First-principles data

Ba3Ag2 [R-3], point defect Li_Ag, 1 in 12 / PBEsol / density of states within about 0.4 eV of the Fermi energy: 1.001 states/eV per atom
CaIrSn [P31m], point defect V_Sn (q = 0), 27-atom cell / revTPSS / density of states within about 0.4 eV of the Fermi energy: 0.468 states/eV per atom
WPd3 [I4/mmm], point defect Li_Pd (site 2 of 2), 16.7% Li / revTPSS / density of states within about 0.4 eV of the Fermi energy: 0.734 states/eV per atom
Au12AgIn3 [Amm2], point defect V_In (q = 0) (site 2 of 2), 32-atom cell / r2SCAN-L / density of states within about 0.4 eV of the Fermi energy: 0.312 states/eV per atom